Computed values

At the rev-vdW-DF2 level, SiF4 adsorbed on Co/Si-terminated CoSi(100) shows a longest F-Si bond length within the adsorbate of 1.58 Å. At the rev-vdW-DF2 level, SiF3I adspecies on the Si termination of tetragonal WSi2(112) shows a longest F-Si bond length within the adsorbate of 1.59 Å and a Si-I bond length within the adsorbate of 2.41 Å. At the rev-vdW-DF2 level, SiF3I on the Si-terminated C49-TiSi2(021) surface (a < c < b) shows a longest F-Si bond length within the adsorbate of 1.59 Å and a Si-I bond length within the adsorbate of 2.40 Å. According to rev-vdW-DF2, SiF4* on Si-terminated TaSi2(10-12) has a longest F-Si bond length within the adsorbate of 1.58 Å. At the rev-vdW-DF2 level, SiHF3 adsorbed on Ru(0001) shows a longest F-Si bond length within the adsorbate of 1.59 Å and a Si-H bond length within the adsorbate of 1.47 Å. According to rev-vdW-DF2, W(110) with adsorbed SiF4 has a longest F-Si bond length within the adsorbate of 1.58 Å. At the rev-vdW-DF2 level, SiH2F2 on Si-terminated hexagonal MoSi2(10-11) shows a longest F-Si bond length within the adsorbate of 1.61 Å and a Si-H bond length within the adsorbate of 1.48 Å. At the rev-vdW-DF2 level, SiHF3 adsorbed on Si-terminated NbSi2(10-12) (remark: some starts fell apart, so it may be short-lived) shows a longest F-Si bond length within the adsorbate of 1.59 Å and a Si-H bond length within the adsorbate of 1.47 Å.